S substituting for Si at the coincidence interface of Si-terminated CoSi2(111) with Si-terminated 3C-SiC(111), one solute atom per 1.10 nm², matched at 9:13 surface cells, rotated by 13.9°, SiC strained by 1.5% and 1.5% / DFT (r2SCAN) (remark: not checked against measurements; an idealized interface, with no sites tried inside the SiC; includes a transfer of charge that parted faces wouldn't have) / free-surface segregation energy from a substitutional site in bulk CoSi2 (negative if bound) (solute on the SiC fracture surface): -1.74 eV
Si substituting for Co at the coincidence interface of Si-terminated CoSi2(111) with N-terminated wurtzite AlN(000-1), one antisite atom per 1.10 nm², matched at 9:13 surface cells, rotated by 13.9°, AlN strained by 0.7% and 0.7% / DFT (r2SCAN) (remark: not checked against measurements; an idealized interface, with no sites tried inside the AlN; the conductor would break within itself first; includes a transfer of charge that parted faces wouldn't have) / free-surface segregation energy from a substitutional site in bulk CoSi2 (negative if bound) (antisite atom on the AlN fracture surface): -3.94 eV
Al substituting for Co at the coincidence interface of Si-terminated CoSi2(111) with Ta-terminated WC-type TaN(0001), one solute atom per 0.86 nm², matched at 7:12 surface cells, rotated by 10.9°, TaN strained by -2.2% and -2.2% / DFT (r2SCAN) (remark: not checked against measurements; an idealized interface, with no sites tried inside the TaN; the conductor would break within itself first) / free-surface segregation energy from a substitutional site in bulk CoSi2 (negative if bound) (solute on the TaN fracture surface): -1.08 eV
S substituting for Co at the coincidence interface of Si-terminated CoSi2(111) with two sheets of graphene, one solute atom per 1.10 nm², matched at 3:7 surface cells, rotated by 10.9°, graphene strained by 0.1% and 0.1% / r²SCAN+rVV10 (remark: not checked against measurements; an idealized interface, with no sites tried inside the graphene) / free-surface segregation energy from a substitutional site in bulk CoSi2 (negative if bound) (solute on the CoSi2 fracture surface): -2.24 eV